r2SCAN run on orthorhombic Ti₂GeSi (Amm2), (001) slab, outermost layer Si, subsurface Ti finished: work function φ = 4.57 eV
r2SCAN run on monoclinic CsUVO₆ (P2₁/c), (021) slab, outermost layer O (out of CsUV₂O₉), subsurface CsUV₂O₈ (out of CsUV₂O₉) and O finished: change in distance of the outermost O atoms from the slab midplane on relaxation = -0.24 Å
HSE06 run on ZnGe₀.₈₇₅Si₀.₁₂₅N₂ (Pna2₁), substitutionally disordered alloy finished: calculated energy gap including spin-orbit interaction = 3.46 eV, calculated E_g bowing factor = 0.27 eV
r2SCAN run on stannite-type Cu₂HgGeS₄, small electron polaron (remark: no self-trapped carrier was found) finished: E_trap = 0.00 eV
r2SCAN run on cubic BiRhSe (P2₁3), Bi–Rh antisite pair, charge: 0 finished: total energy change on exchanging the positions of two nearby atoms = 3.76 eV
r2SCAN with HSE06 band edges run on rhombohedral Ba₆SnNb₄O₁₈ (R3̄m), tin vacancy, Δμ at the growth limit of lowest defect ΔH_f finished: formation energy with the Fermi level at midgap = 0.52 eV
PBE0 run on theta-aluminum oxide (C2/m), substitutional hafnium impurity at the aluminum site next to a substitutional hafnium impurity at the aluminum site (remark: the host may rearrange around Hf_Al–Hf_Al(-1)) finished: transition level ε(0/-1) measured from the VBM = 6.24 eV
r2SCAN+rVV10 with HSE06 band edges run on chalcostibite CuSbS2 (Pnma), Sb vacancy (remark: further charges may be stable) finished: transition level ε(+1/-1) measured from the VBM = 0.39 eV, transition level ε(+1/-1) measured down from the CBM = 1.23 eV, transition level ε(-1/-3) measured from the VBM = 0.46 eV, transition level ε(-1/-3) measured down from the CBM = 1.16 eV
r2SCAN with HSE06 band edges run on cubic ZnRh₂Se₄ (Fd3̄m), zinc vacancy, Δμ at the growth limit of lowest defect ΔH_f (remark: further charges may be stable) finished: charge-state -1 formation energy (E_F at the VB maximum) = 1.45 eV, charge-state -2 formation energy (E_F at the VB maximum) = 2.27 eV
r2SCAN run on trigonal BaY₂S₃ (P3̄m1), (101̄0) slab, outermost layer a half-occupied layer of BaS, subsurface YS finished: work function φ = 2.45 eV
r2SCAN+rVV10 run on orthorhombic MgPtSe₂ (Immm) finished: nearest-neighbour Pt–Se distance = 2.51 Å, nearest-neighbour Mg–Se distance = 2.69 Å
r2SCAN with HSE06 band edges run on monoclinic silver permanganate (P2₁/c), substitutional carbon impurity at the oxygen site, 4e Wyckoff site, (x, y, z) = (0.2, 0.65, 0.09) finished: no. of unpaired electrons for defect charge +2 = 0.00, no. of unpaired electrons for defect charge 0 = 2